DFT results

| Crystal | Case | Method | Remark | Result |
|---|---|---|---|---|
| Ir in place of one Mo atom 3.1 Å below the Si-terminated tetragonal MoSi2(112) surface | - | rev-vdW-DF2 | - | height of Ir above the clean surface's top atoms -3.15 Å; displacement of Ir from the lattice site 0.08 Å; distance from Ir to the nearest Si 2.57 Å; distance from Ir to the nearest Mo 3.12 Å; Bader charge of Ir -1.22 e; largest displacement of a host atom 0.24 Å |
| Ir substituting for one Si atom at a depth of 3.1 Å in Si-terminated C54 TiSi$_2$(111) | c > b > a cell setting | rev-vdW-DF2 | the clean surface is partly reconstructed | height of Ir above the clean surface's top atoms -3.04 Å; displacement of Ir from the lattice site 0.13 Å; distance from Ir to the nearest Si 2.51 Å; distance from Ir to the nearest Ti 2.63 Å; Bader charge of Ir -1.43 e; largest displacement of a host atom 0.21 Å |
| single Ir-for-Si substitution 0.3 Å under the mixed Ni–Si termination of NiSi(111) | off-site relaxation of Ir, indices for a cell with b < a < c | rev-vdW-DF2 | - | height of Ir above the clean surface's top atoms -0.72 Å; displacement of Ir from the lattice site 1.60 Å; distance from Ir to the nearest Si 2.24 Å; distance from Ir to the nearest Ni 2.40 Å; Bader charge of Ir -1.37 e; largest displacement of a host atom 0.76 Å |
| single Ir-for-Ni substitution 2.1 Å under the mixed Al–Ni termination of NiAl(110) | - | rev-vdW-DF2 | - | height of Ir above the clean surface's top atoms -2.13 Å; displacement of Ir from the lattice site 0.01 Å; distance from Ir to the nearest Al 2.53 Å; distance from Ir to the nearest Ni 2.83 Å; Bader charge of Ir -2.94 e; largest displacement of a host atom 0.06 Å |